First-principles data

Zr2PdAl3 [R-3m] (-1.5% uniaxial strain along [1-100]) was studied in r2SCAN, where its average volume per atom equals 17 A^3/atom.

Within PBEsol, SrCa2SSe2 [Immm] ((001) biaxial strain, ε∥ = -3.6%, ε⊥ = 0) is found to have a calculated electronic band gap of 1.6 eV.